Q: What does LAK on r2SCAN geometries give for an O atom (bonded to 3 In and 1 Ga; to 2 In and 1 Ga without the defect; 3.66 Å from the defect) at interstitial H (charge -1; as a hydroxyl; nearest metals In at 2.4 Å, Zn at 2.5 Å, Ga at 2.6 Å, Zn at 2.9 Å and In at 3.0 Å) in non-crystalline InGaZnO<sub>4</sub> (remark: such values missed their lab check; a learned potential made the glass; the structure isn't a minimum in HSE06; it may ionize in a larger cell; metals trap two of the electrons, and in HSE06 such forms are almost never as stable as charge +1)?
A: The ¹⁷O quadrupolar coupling constant C_Q is 2.05 MHz.

Q: What does r2SCAN with semicore states give for an O atom (bonded to 4 In at 2.15 to 2.24 Å) (the higher in coupling of 2 such) in amorphous In2O3 (defect-free, quenched sample 3) (remark: such values missed their lab check; a learned potential made the glass)?
A: The ¹⁷O quadrupolar coupling constant C_Q is -2.12 MHz.

Task: estimate the r²SCAN result for an O atom (bonded to 1 In, 2 Ga and 1 Zn; 3.44 Å from the defect) at an O vacancy (charge +2; the missing O was bonded to 2 Ga and 1 Zn; nearest metals Zn at 2.0 Å, Ga at 2.2 Å, Ga at 2.3 Å, Ga at 2.5 Å and Ga at 3.3 Å) in amorphous oxide with a metal composition of In:Ga:Zn = 2:1:1 (remark: such values missed their lab check; a learned potential made the glass).
Answer: ¹⁷O quadrupolar coupling constant C_Q 1.76 MHz and EFG asymmetry parameter η 0.82

Task: estimate the r2SCAN with semicore states result for an O atom (bonded to 3 In and 1 Zn at 1.98 to 2.46 Å) in amorphous oxide with a metal composition of In:Ga:Zn = 5:1:3 (quenched structure 4, no defects) (remark: such values missed their lab check; a learned potential made the glass; the sign means little, as η is near 1).
Answer: ¹⁷O quadrupolar coupling constant C_Q -2.84 MHz

Q: What does LAK on r2SCAN geometries give for an O atom (bonded to 3 In and 1 Zn; 3.19 Å from the defect) at an O vacancy (charge 0; the missing O was bonded to 3 In; nearest metals In at 2.0 Å, In at 2.1 Å, In at 2.3 Å, In at 2.9 Å and Zn at 3.2 Å) in amorphous oxide with a metal composition of In:Ga:Zn = 10:1:1 (remark: such values missed their lab check; a learned potential made the glass; it may ionize in a larger cell)?
A: The ¹⁷O quadrupolar coupling constant C_Q is 1.51 MHz.

Task: estimate the HSE06 on r2SCAN geometries result for an O atom (bonded to 2 In and 1 Ga; to 3 In and 1 Ga without the defect; 3.34 Å from the defect) at an O vacancy (charge +2; the missing O was bonded to 2 In and 1 Ga; nearest metals Ga at 1.9 Å, In at 2.2 Å, In at 2.2 Å, In at 3.4 Å and In at 3.8 Å) in amorphous oxide with a metal composition of In:Ga:Zn = 3:1:1 (remark: such values missed their lab check; a learned potential made the glass; includes a lasting rearrangement of the glass).
Answer: ¹⁷O quadrupolar coupling constant C_Q -2.56 MHz

Q: What does LAK on r2SCAN geometries give for an O atom (bonded to 2 In and 1 Zn at 1.95 to 2.13 Å) in non-crystalline In-Zn oxide of metal composition In:Zn = 5:1 (quenched structure 2, no defects) (remark: such values missed their lab check; a learned potential made the glass)?
A: The ¹⁷O quadrupolar coupling constant C_Q is -3.37 MHz.

Task: estimate the LAK on r2SCAN geometries result for an O atom (bonded to 2 In and 1 Ga; 2.91 Å from the defect) at an O vacancy (charge 0; the missing O was bonded to 4 In; nearest metals In at 1.6 Å, In at 2.0 Å, In at 2.2 Å, In at 2.6 Å and Ga at 3.7 Å) in amorphous oxide with a metal composition of In:Ga:Zn = 4:1:1 (remark: such values missed their lab check; a learned potential made the glass; it may ionize in a larger cell).
Answer: ¹⁷O quadrupolar coupling constant C_Q 4.61 MHz

Q: What does LAK on r2SCAN geometries give for an O atom (bonded to 1 Ga and 3 Zn; to 1 Ga and 2 Zn without the defect; 3.02 Å from the defect) at an O vacancy (charge 0; the missing O was bonded to 3 Ga; nearest metals Ga at 1.5 Å, Ga at 1.7 Å, Ga at 2.7 Å, Zn at 3.1 Å and Zn at 3.2 Å) in non-crystalline Ga-Zn oxide of metal composition Ga:Zn = 1:1 (remark: such values missed their lab check; a learned potential made the glass)?
A: The ¹⁷O quadrupolar coupling constant C_Q is -2.45 MHz.

Task: estimate the LAK on r2SCAN geometries result for an O atom (bonded to 3 In and 1 Zn; 3.58 Å from the defect) at interstitial H (charge -1; as H on metal; nearest metals Zn at 1.7 Å, In at 1.9 Å, In at 2.8 Å, Zn at 3.0 Å and Zn at 3.2 Å) in amorphous oxide with a metal composition of In:Ga:Zn = 3:1:2 (remark: such values missed their lab check; a learned potential made the glass; usually not the lowest form at this charge; includes a lasting rearrangement of the glass).
Answer: ¹⁷O quadrupolar coupling constant C_Q 1.22 MHz

Q: What does r²SCAN give for an O atom (bonded to 4 In at 2.10 to 2.45 Å) in non-crystalline In-Ga oxide of metal composition In:Ga = 3:1 (quenched structure 2, no defects) (remark: such values missed their lab check; a learned potential made the glass)?
A: The ¹⁷O quadrupolar coupling constant C_Q is 4.41 MHz and the EFG asymmetry parameter η is 0.38.

Task: estimate the r²SCAN result for an O atom (bonded to 1 In and 3 Zn; 3.13 Å from the defect) at interstitial H (charge +1; as a hydroxyl; nearest metals Zn at 2.6 Å, In at 2.6 Å, In at 2.8 Å, Zn at 2.8 Å and Ga at 3.0 Å) in amorphous oxide with a metal composition of In:Ga:Zn = 1:1:2 (remark: such values missed their lab check; a learned potential made the glass; the sign means little, as η is near 1).
Answer: ¹⁷O quadrupolar coupling constant C_Q 0.97 MHz and EFG asymmetry parameter η 0.99

Q: What does r²SCAN give for an O atom (bonded to 1 Ga and 2 Zn; to 1 Ga and 3 Zn without the defect; 2.74 Å from the defect) at an O vacancy (charge +2; the missing O was bonded to 1 Ga and 3 Zn; nearest metals Zn at 2.0 Å, Zn at 2.5 Å, Zn at 2.7 Å, Ga at 2.8 Å and Ga at 3.1 Å) in amorphous In-Ga-Zn oxide (In:Ga:Zn = 1:3:6) (remark: such values missed their lab check; a learned potential made the glass; includes a lasting rearrangement of the glass)?
A: The ¹⁷O quadrupolar coupling constant C_Q is 4.15 MHz and the EFG asymmetry parameter η is 0.28.

Task: estimate the HSE06 on r2SCAN geometries result for an O atom (bonded to 2 In and 1 Zn; to 2 In and 2 Zn without the defect; 3.15 Å from the defect) at an O vacancy holding one H (charge +1; as H on metal; the missing O was bonded to 1 In, 1 Ga and 2 Zn; nearest metals Ga at 1.8 Å, Zn at 2.0 Å, Zn at 2.4 Å, In at 2.6 Å and Zn at 3.5 Å) in amorphous oxide with a metal composition of In:Ga:Zn = 2:1:3 (remark: such values missed their lab check; a learned potential made the glass).
Answer: ¹⁷O quadrupolar coupling constant C_Q 4.04 MHz

Q: What does LAK on r2SCAN geometries give for an O atom (bonded to 3 In; to 4 In without the defect; 2.59 Å from the defect) at interstitial H (charge -1; as a hydroxyl; nearest metals Zn at 2.4 Å, In at 2.6 Å, In at 2.6 Å, In at 3.0 Å and In at 3.0 Å) in amorphous oxide with a metal composition of In:Ga:Zn = 4:2:3 (remark: such values missed their lab check; a learned potential made the glass; it may ionize in a larger cell; metals trap two of the electrons, and in HSE06 such forms are almost never as stable as charge +1; includes a lasting rearrangement of the glass)?
A: The ¹⁷O quadrupolar coupling constant C_Q is 4.21 MHz.

Task: estimate the LAK on r2SCAN geometries result for an O atom (bonded to 1 In and 3 Zn at 1.91 to 2.15 Å) in non-crystalline In-Zn oxide of metal composition In:Zn = 1:3 (quenched structure 2, no defects) (remark: such values missed their lab check; a learned potential made the glass; the sign means little, as η is near 1).
Answer: ¹⁷O quadrupolar coupling constant C_Q 1.54 MHz

Task: estimate the LAK on r2SCAN geometries result for an O atom (bonded to 1 Ga and 3 Zn; 3.49 Å from the defect) at interstitial H (charge +1; as a hydroxyl; nearest metals Zn at 2.5 Å, In at 2.6 Å, In at 2.7 Å, In at 3.1 Å and Ga at 3.2 Å) in amorphous In-Ga-Zn oxide (In:Ga:Zn = 5:1:6) (remark: such values missed their lab check; a learned potential made the glass).
Answer: ¹⁷O quadrupolar coupling constant C_Q -2.17 MHz

Task: estimate the r2SCAN with semicore states result for an O atom (bonded to 3 In and 1 Zn at 2.06 to 2.35 Å) in non-crystalline In-Zn oxide of metal composition In:Zn = 2:1 (quenched structure 2, no defects) (remark: such values missed their lab check; a learned potential made the glass).
Answer: ¹⁷O quadrupolar coupling constant C_Q 4.18 MHz

Task: estimate the LAK on r2SCAN geometries result for an O atom (bonded to 4 Zn; 3.25 Å from the defect) at interstitial H (charge -1; as a hydroxyl; nearest metals Zn at 2.4 Å, Zn at 2.4 Å, Zn at 2.6 Å, Zn at 2.6 Å and Zn at 3.3 Å) in non-crystalline Ga-Zn oxide of metal composition Ga:Zn = 1:5 (remark: such values missed their lab check; a learned potential made the glass; it may ionize in a larger cell; metals trap two of the electrons, and in HSE06 such forms are almost never as stable as charge +1; includes a lasting rearrangement of the glass; the sign means little, as η is near 1).
Answer: ¹⁷O quadrupolar coupling constant C_Q -2.50 MHz

Q: What does LAK on r2SCAN geometries give for an O atom (bonded to 2 In and 2 Zn; 1.49 Å from the defect) at interstitial H (charge +1; as a hydroxyl; nearest metals Zn at 2.4 Å, Zn at 2.6 Å, Zn at 2.6 Å, Zn at 2.6 Å and Zn at 2.7 Å) in amorphous In-Zn oxide (In:Zn = 1:2) (remark: such values missed their lab check; a learned potential made the glass; the structure isn't a minimum in HSE06)?
A: The ¹⁷O quadrupolar coupling constant C_Q is 4.05 MHz.

Task: estimate the LAK on r2SCAN geometries result for an O atom (bonded to 3 Ga; 2.53 Å from the defect) at interstitial H (charge -1; as H on metal; nearest metals In at 2.0 Å, Ga at 2.1 Å, In at 2.2 Å, Ga at 2.6 Å and Ga at 3.0 Å) in amorphous oxide with a metal composition of In:Ga:Zn = 2:2:1 (remark: such values missed their lab check; a learned potential made the glass; usually not the lowest form at this charge).
Answer: ¹⁷O quadrupolar coupling constant C_Q 5.92 MHz

Q: What does HSE06 on r2SCAN geometries give for an O atom (bonded to 2 Ga and 1 Zn; 2.14 Å from the defect) at interstitial H (charge -1; as a hydroxyl; nearest metals Ga at 2.5 Å, Ga at 2.6 Å, Ga at 2.6 Å, Ga at 2.7 Å and Ga at 2.8 Å) in amorphous Ga-Zn oxide (Ga:Zn = 5:1) (remark: such values missed their lab check; a learned potential made the glass; metals trap two of the electrons, and in HSE06 such forms are almost never as stable as charge +1)?
A: The ¹⁷O quadrupolar coupling constant C_Q is 4.00 MHz.

Task: estimate the r²SCAN result for an O atom (bonded to 4 Ga; to 3 Ga without the defect; 3.39 Å from the defect) at an O vacancy holding one H (charge +1; as H on metal; the missing O was bonded to 3 Ga; nearest metals Ga at 2.0 Å, Ga at 2.2 Å, Ga at 2.7 Å, Ga at 3.0 Å and Ga at 3.3 Å) in non-crystalline In-Ga oxide of metal composition In:Ga = 1:5 (remark: such values missed their lab check; a learned potential made the glass; includes a lasting rearrangement of the glass; the sign means little, as η is near 1).
Answer: ¹⁷O quadrupolar coupling constant C_Q 2.96 MHz and EFG asymmetry parameter η 0.90